{"formula": "Sr3Fe2O7", "sg": "#139", "xc": "r²SCAN+U", "avg. on-site spring constant k of Sr [N/m]": 115, "avg. on-site spring constant k of Fe [N/m]": 310, "avg. on-site spring constant k of O [N/m]": 123}